Simulation summary

| Compound | Space group | Method | Remark | net spin moment [μB/atom] |
|---|---|---|---|---|
| tetragonal ordered Ga0.5Al0.5Sb | P-4m2, No. 115 | HSE06+D3 | - | 0.00 |
| monoclinic Lu8Bi7SiO32 | C2, No. 5 | r2SCANh | the magnetic order is undecided | 0.02 |
| α-ZrSi | Pnma | r²SCAN | - | 0.00 |
| Zr26FeP27 | Fm-3m | r²SCAN | - | 0.07 |
| orthorhombic potassium strontium manganese oxide KSrMnO4 | P212121, No. 19 | r2SCAN+U | the magnetic order is undecided | 0.29 |
| monoclinic scandium oxide Sc5O2 | C2/m, No. 12 | LDA | - | 0.00 |
| hexagonal Ce5Ge3C | P63/mcm, No. 193 | r²SCAN | - | 0.45 |
| orthorhombic barium platinum silicide BaPt5Si2 | Immm, No. 71 | r²SCAN | - | 0.00 |